amorphous InGaZnO4 (cooled at 3 K/ps), O atom (bonded to 2 In, 1 Ga and 1 Zn at 1.90 to 2.27 Å) (the lower in coupling of 2 such), defect-free, quenched sample 8
functional: DFT-r2SCAN
remark: such values missed their lab check; a learned potential made the glass
¹⁷O quadrupolar coupling constant C_Q: -3.83 MHz
electric field gradient asymmetry parameter: 0.29

amorphous multicomponent oxide with In, Ga and Zn cations in a mole ratio of 5:1:6, O atom (bonded to 1 In and 2 Zn; 3.87 Å from the defect) at interstitial H (charge +1; as a hydroxyl; nearest metals Zn at 2.2 Å, Zn at 2.3 Å, Zn at 2.4 Å, In at 2.8 Å and In at 2.9 Å)
functional: DFT-r2SCAN
remark: such values missed their lab check; a learned potential made the glass
¹⁷O quadrupolar coupling constant C_Q: -2.27 MHz
electric field gradient asymmetry parameter: 0.58

amorphous multicomponent oxide with In, Ga and Zn cations in a mole ratio of 1:1:2, O atom (bonded to 1 In and 3 Zn; 3.50 Å from the defect) at interstitial H (charge -1; as a hydroxyl; nearest metals Ga at 2.4 Å, In at 2.7 Å, In at 2.8 Å, Zn at 3.0 Å and In at 3.0 Å)
functional: LAK on r²SCAN geometries
remark: such values missed their lab check; a learned potential made the glass; it may ionize in a larger cell; metals trap two of the electrons, and in HSE06 such forms are almost never as stable as charge +1; includes a lasting rearrangement of the glass
¹⁷O quadrupolar coupling constant C_Q: 1.38 MHz

amorphous multicomponent oxide with In, Ga and Zn cations in a mole ratio of 2:1:1, O atom (bonded to 2 In and 1 Ga; 2.44 Å from the defect) at an O vacancy holding two H (charge +2; as one H on metal and a hydroxyl; the missing O was bonded to 4 In; nearest metals In at 2.0 Å, In at 2.3 Å, In at 2.4 Å, In at 2.7 Å and In at 3.6 Å)
functional: LAK on r²SCAN geometries
remark: such values missed their lab check; a learned potential made the glass
¹⁷O quadrupolar coupling constant C_Q: 3.84 MHz

amorphous form of In2O3, O atom (bonded to 4 In; 3.93 Å from the defect) at interstitial H (charge -1; as H on metal; nearest metals In at 1.8 Å, In at 1.9 Å, In at 3.2 Å, In at 3.3 Å and In at 3.4 Å)
functional: LAK on r²SCAN geometries
remark: such values missed their lab check; a learned potential made the glass; usually not the lowest form at this charge; includes a lasting rearrangement of the glass
¹⁷O quadrupolar coupling constant C_Q: 2.50 MHz

amorphous indium gallium oxide with an atomic In:Ga ratio of 1:1, O atom (bonded to 3 In and 1 Ga; to 4 In and 1 Ga without the defect; 3.08 Å from the defect) at an O vacancy (charge 0; the missing O was bonded to 4 In; nearest metals In at 1.7 Å, In at 2.1 Å, In at 2.5 Å, In at 2.6 Å and Ga at 3.8 Å)
functional: LAK on r²SCAN geometries
remark: such values missed their lab check; a learned potential made the glass; includes a lasting rearrangement of the glass; the sign means little, as η is near 1
¹⁷O quadrupolar coupling constant C_Q: -1.39 MHz

amorphous Ga-Zn oxide (Ga:Zn = 1:2), O atom (bonded to 4 Zn at 1.94 to 2.19 Å), defect-free, quenched sample 2
functional: DFT-r2SCAN
remark: such values missed their lab check; a learned potential made the glass; the sign means little, as η is near 1
¹⁷O quadrupolar coupling constant C_Q: 2.94 MHz
electric field gradient asymmetry parameter: 0.90